Q: What does diffusion Monte Carlo on cohesion (with LDA's fixed nodes, against r2SCAN+rVV10) give for Al₂CS (space group I4̄2d, #122)?
A: The diffusion Monte Carlo correction to the cohesive energy is -0.15 eV per atom.

Q: What does DFT (r2SCAN) give for Cu₃RhMg₂ (space group R3̄m, #166)?
A: The tensile strain at maximum stress is 28 % and the ideal strength under tension parallel to c is 18.9 GPa.